Computed values

formula	symmetry	case	theory	remark	result
PdAu	R-3m, No. 166	under -0.5% of biaxial strain in the (0001) plane ({111} on the underlying cubic axes)	DFT (PBEsol)	doubtful	density of states within about 0.4 eV of the Fermi energy 0.654 states/eV per atom
(100) IrPtGe2 surface	Pmn21, No. 31	3.7 Å film	DFT (PBEsol)	-	density of states within about 0.4 eV of the Fermi energy 0.666 states/eV per atom
ordered W0.5Mo0.5N	P3m1, No. 156	W-site Nb (NbW) (site 2 of 2), 1 in 8	DFT-LDA	-	density of states within about 0.4 eV of the Fermi energy 0.408 states/eV per atom
Co4Al3Fe	Im-3m, No. 229	Fe-site Pt (PtFe), 1 in 4	DFT (PBEsol)	-	density of states within about 0.4 eV of the Fermi energy 0.585 states/eV per atom; spin polarization near the Fermi level 11.49 %; total spin magnetic moment of the cell 17.37 μB; maximum spin magnetic moment on a single atom 2.698 μB
Sr2HfRuO6	I4/m, No. 87	O-site F (FO) (6-fold site), 4.17% F	DFT-LDA	doubtful	density of states within about 0.4 eV of the Fermi energy 0.350 states/eV per atom; spin polarization near the Fermi level -49.20 %; total spin magnetic moment of the cell 6.985 μB
BaTi2As2O	P4/mmm, No. 123	Ti-site Mn (MnTi), 1 in 8	DFT (PBE)	-	density of states within about 0.4 eV of the Fermi energy 0.552 states/eV per atom; spin polarization near the Fermi level -6.76 %; total spin magnetic moment of the cell 1.532 μB; maximum spin magnetic moment on a single atom 3.022 μB
Nb2WMoSe8	Pmm2, No. 25	-	rev-vdW-DF2	-	density of states within about 0.4 eV of the Fermi energy 0.429 states/eV per atom
HfTiVN3	P-3m1, No. 164	Ti-site Zr (Zr_Ti), 16.7% Zr	DFT (PBEsol)	-	density of states within about 0.4 eV of the Fermi energy 0.513 states/eV per atom
Ti4GaAlC2	P-6m2, No. 187	-	AM05	-	density of states within about 0.4 eV of the Fermi energy 0.378 states/eV per atom
Hf6Al2CN	C2/m, No. 12	neutral Hf vacancy (VHf) (next to 1 C and 1 N), 30-atom cell	r2SCAN meta-GGA	-	density of states within about 0.4 eV of the Fermi energy 0.533 states/eV per atom
BaCuZnAs2	I-4m2, No. 119	Ba-site Cs (CsBa), 1 in 5	DFT (PBE)	-	density of states within about 0.4 eV of the Fermi energy 0.450 states/eV per atom
NiAsSe	P213	neutral Ni vacancy, 24-atom cell	DFT (PBE)	-	density of states within about 0.4 eV of the Fermi energy 0.443 states/eV per atom
Ba4Ru2TaNbO12	I4/mmm, No. 139	-	DFT (PBE)	-	density of states within about 0.4 eV of the Fermi energy 0.296 states/eV per atom; spin polarization near the Fermi level -24.29 %; maximum spin magnetic moment on a single atom 0.771 μB
Hf2ZrSe5Te	-	sheet	DFT (PBE)	doubtful	density of states within about 0.4 eV of the Fermi energy 0.140 states/eV per atom
TaWTe4	P-6m2, No. 187	neutral W self-interstitial (W_i), 24-atom cell	rev-vdW-DF2	-	density of states within about 0.4 eV of the Fermi energy 0.542 states/eV per atom
Ni4AuCuSn2	R-3m, No. 166	-	DFT-LDA	-	density of states within about 0.4 eV of the Fermi energy 0.526 states/eV per atom
MgZn2-type HfAl2	-	Hf-site Sc (ScHf), 1 in 12	vdW-DF-cx	-	density of states within about 0.4 eV of the Fermi energy 0.384 states/eV per atom
Zr3Co2Ni2Si5	Pmm2, No. 25	Co-site Fe (FeCo) (next to 6 Si and 2 Zr), 1 in 4	r2SCAN meta-GGA	doubtful: the average over energy may be far from the value at the Fermi level itself, and can even change the other way	density of states within about 0.4 eV of the Fermi energy 0.342 states/eV per atom
ordered Ga0.5Al0.5Bi	P3m1, No. 156	Ga-site Si (SiGa), under +2% of biaxial strain in the (0001) plane, 11.1% Si	RPBE	-	density of states within about 0.4 eV of the Fermi energy 0.138 states/eV per atom
Heusler LuCu2In	Fm-3m, No. 225	In-site Ag (AgIn), 1 in 8	DFT (PBE)	-	density of states within about 0.4 eV of the Fermi energy 0.394 states/eV per atom
rock salt ZrN	Fm-3m, No. 225	neutral Zr vacancy (VZr), 32-atom cell	DFT-LDA	-	density of states within about 0.4 eV of the Fermi energy 0.328 states/eV per atom
hexagonal ReB2	P63/mmc, No. 194	Re-site Mo (MoRe), 25% Mo	DFT-LDA	-	density of states within about 0.4 eV of the Fermi energy 0.271 states/eV per atom
ordered Si2.5Ge0.5C2	Imm2, No. 44	-	DFT (PBEsol)	-	density of states within about 0.4 eV of the Fermi energy 0.095 states/eV per atom
Mo7CrN8	Cm, No. 8	N-site C (CN) (site 5 of 6), 1 in 16	DFT (PBE)	-	density of states within about 0.4 eV of the Fermi energy 0.447 states/eV per atom